Calculated properties

We ran HSE06 on Li3Be2I7 [C2/m] and found that its theoretical band-gap energy is 4.5 eV.